DFT results

At the HSE06 + one-dimensional multiphonon theory level, a complex of a Fe dopant on a Ga site and a N vacancy in alpha-gallium nitride (μ_tot(q = +3) = 5 μB, μ_tot(q = +2) = 4 μB, q = +2 in a metastable atomic configuration) (remark: the carrier moves to other atoms on the way, and a lower barrier may exist; from an extrapolated curve; other routes probably dominate; such values missed their lab check badly, and real capture can be far faster) shows a direct MPE electron capture cross section at 300 K (initial charge +3) of 6.9e-24 cm², a direct MPE electron capture cross section at 450 K (initial charge +3) of 7e-23 cm², a direct multiphonon rate coefficient for electron capture at T = 300 K into the defect with initial charge q = +3 of 1.8e-16 cm³/s and a local Arrhenius activation energy of the electron-capture cross-section σn at about 300 K, trap charge +3 before capture of 0.12 eV. At the HSE06 + one-dimensional multiphonon theory level, a complex of a Zn dopant on an Al site and a N vacancy in w-aluminum nitride (overall spin moment 1 μB when the defect charge is -1, 0 μB when it is -2) (remark: such values missed their lab check badly, and real capture can be far faster) shows a direct MPE electron capture cross section at 300 K (initial charge -1) of 9.7e-20 cm², a direct MPE electron capture cross section at 150 K (initial charge -1) of 6.4e-21 cm², a direct MPE electron capture cross section at 450 K (initial charge -1) of 3.9e-19 cm², a direct multiphonon rate coefficient for electron capture at T = 300 K into the defect with initial charge q = -1 of 2.1e-12 cm³/s and a local Arrhenius activation energy of the electron-capture cross-section σn at about 300 K, trap charge -1 before capture of 0.10 eV. According to HISS + one-dimensional multiphonon theory with HSE06 coupling, a Co dopant on a Sn site in rutile tin dioxide (P4₂/mnm) (μ_tot(q = 0) = 3 μB, μ_tot(q = -1) = 4 μB, q = 0 in a metastable atomic configuration) (remark: from an extrapolated curve; other routes probably dominate; such values missed their lab check badly, and real capture can be far faster) has a hole capture cross section by direct multiphonon emission at 300 K for the defect in charge state -1 of 9.2e-18 cm². According to r²SCAN + one-dimensional multiphonon theory with HSE06 coupling, a Ru dopant on a Si site in 3C-silicon carbide (overall spin moment 1 μB when the defect charge is +1, 0 μB when it is 0) (remark: other routes probably dominate; such values missed their lab check badly, and real capture can be far faster) has a hole capture cross section by direct multiphonon emission at 300 K for the defect in charge state 0 of 2.8e-22 cm². According to HISS + one-dimensional multiphonon theory with HSE06 coupling, a P self-interstitial in ZB indium phosphide (overall spin moment 1 μB when the defect charge is 0, 0 μB when it is -1) (remark: such values missed their lab check badly, and real capture can be far faster) has a direct MPE electron capture cross section at 300 K (initial charge 0) of 2.1e-16 cm². According to r²SCAN + one-dimensional multiphonon theory with HSE06 coupling, a vacancy of P in zinc-blende GaP (F-43m) (net spin 0 μB at charge +3 and 1 μB at charge +2) (remark: one charge is never the lowest (negative U); one charge would lose its carrier to a band; such values missed their lab check badly, and real capture can be far faster) has a hole capture cross section by direct multiphonon emission at 300 K for the defect in charge state +2 of 6e-23 cm². According to HISS + one-dimensional multiphonon theory with HSE06 coupling, a complex of an Al dopant on a Si site and a H interstitial in β-silicon nitride (P6₃/m) (overall spin moment 1 μB when the defect charge is -1, 0 μB when it is -2) (remark: one charge is never the lowest (negative U); it has rearranged away from the named sites; the pair isn't bound at some charges; one vibration describes it poorly; other routes probably dominate; depends on where the coupling is taken; such values missed their lab check badly, and real capture can be far faster) has a hole capture cross section by direct multiphonon emission at 300 K for the defect in charge state -2 of 1.7e-16 cm². At the r²SCAN + one-dimensional multiphonon theory with HSE06 coupling level, a Cu dopant on a Ti site in anatase (titanium dioxide) (overall spin moment 2 μB when the defect charge is -1, 1 μB when it is -2) (remark: the carrier changes its orbital on the way; from an extrapolated curve; other routes probably dominate; such values missed their lab check badly, and real capture can be far faster) shows a direct MPE electron capture cross section at 300 K (initial charge -1) of 1.2e-17 cm². According to HSE06 + one-dimensional multiphonon theory, Ir on In's site in bixbyite In2O3 (Ia-3) (on the In site with 6 O neighbours at a mean 2.18 Å, net spin 3 μB at charge +3 and 2 μB at charge +2) (remark: from an extrapolated curve; other routes probably dominate; such values missed their lab check badly, and real capture can be far faster) has a direct MPE electron capture cross section at 300 K (initial charge +3) of 3.7e-23 cm², a direct MPE electron capture cross section at 150 K (initial charge +3) of 4.2e-24 cm², a direct MPE electron capture cross section at 450 K (initial charge +3) of 5.4e-22 cm², a direct multiphonon rate coefficient for electron capture at T = 300 K into the defect with initial charge q = +3 of 9.3e-16 cm³/s and a local Arrhenius activation energy of the electron-capture cross-section σn at about 300 K, trap charge +3 before capture of 0.14 eV. According to r²SCAN + one-dimensional multiphonon theory with HSE06 coupling, a complex of a Ca dopant on a Ga site and an O vacancy in beta-gallium oxide (C2/m) (3 Ga around the O site (mean 1.91 Å) and 6 O around the Ga site (mean 2.00 Å), M = 1 μ_B for charge 0, 0 μ_B for charge -1, charge -1 in its metastable form) (remark: one charge is never the lowest (negative U); the host also self-traps holes; other routes probably dominate; such values missed their lab check badly, and real capture can be far faster) has a hole capture cross section by direct multiphonon emission at 300 K for the defect in charge state -1 of 1.5e-16 cm². At the HSE06 + one-dimensional multiphonon theory level, N on O's site in cubic Y2O3 (Ia-3) (net spin 0 μB at charge +1 and 1 μB at charge 0) (remark: one charge is never the lowest (negative U); the spin is unsure; a lower electronic state was found; the carrier changes its orbital on the way; one vibration describes it poorly; the host also self-traps holes; such values missed their lab check badly, and real capture can be far faster) shows a hole capture cross section by direct multiphonon emission at 300 K for the defect in charge state 0 of 2.4e-16 cm², a hole capture cross section by direct multiphonon emission at 150 K for the defect in charge state 0 of 2.3e-17 cm², a hole capture cross section by direct multiphonon emission at 450 K for the defect in charge state 0 of 6.5e-16 cm², a Cp (300 K, direct multiphonon capture, defect charge q = 0 before capture) of 1.6e-09 cm³/s and an activation energy of the hole capture cross section near 300 K for charge state 0 of 0.08 eV. According to HISS + one-dimensional multiphonon theory with HSE06 coupling, Ir at a substitutional site in cubic diamond (carbon) (overall spin moment 1 μB when the defect charge is 0, 0 μB when it is -1) (remark: from an extrapolated curve; such values missed their lab check badly, and real capture can be far faster) has a direct MPE electron capture cross section at 300 K (initial charge 0) of 2.3e-20 cm². At the HISS + one-dimensional multiphonon theory with HSE06 coupling level, a Zr vacancy in zircon-type ZrSiO₄ (overall spin moment 1 μB when the defect charge is +1, 0 μB when it is 0) (remark: from an extrapolated curve; near or past the s-wave limit, so it only shows fast capture; such values missed their lab check badly, and real capture can be far faster) shows a hole capture cross section by direct multiphonon emission at 300 K for the defect in charge state 0 of 3.5e-14 cm². According to DD-r²SCAN + one-dimensional multiphonon theory with HSE06 coupling, a complex of a Si dopant on a Hf site and a W dopant on a Hf site in monoclinic hafnium oxide (P2₁/c) (μ_tot(q = +1) = 1 μB, μ_tot(q = 0) = 2 μB, q = 0 in a metastable atomic configuration) (remark: from an extrapolated curve; other routes probably dominate; such values missed their lab check badly, and real capture can be far faster) has a direct MPE electron capture cross section at 300 K (initial charge +1) of 4.8e-17 cm². According to HSE06 + one-dimensional multiphonon theory, a complex of a Li dopant on a Zn site and a F interstitial in InGaZnO₄ (IGZO) (P2/m) (cation-ordered cell, M = 1 μB at charge -1, M = 0 μB at charge -2) (remark: the pair isn't bound at some charges; such values missed their lab check badly, and real capture can be far faster) has a direct MPE electron capture cross section at 300 K (initial charge -1) of 4.6e-17 cm², a direct MPE electron capture cross section at 150 K (initial charge -1) of 2.4e-17 cm², a direct MPE electron capture cross section at 450 K (initial charge -1) of 5.6e-17 cm², a direct multiphonon rate coefficient for electron capture at T = 300 K into the defect with initial charge q = -1 of 1.1e-09 cm³/s and a local Arrhenius activation energy of the electron-capture cross-section σn at about 300 K, trap charge -1 before capture of 0.02 eV. According to HISS + one-dimensional multiphonon theory with HSE06 coupling, Pd on Ge's site in rutile GeO2 (P42/mnm) (net spin 0 μB at charge 0 and 1 μB at charge -1) (remark: from an extrapolated curve; such values missed their lab check badly, and real capture can be far faster) has a direct MPE electron capture cross section at 300 K (initial charge 0) of 7.9e-16 cm².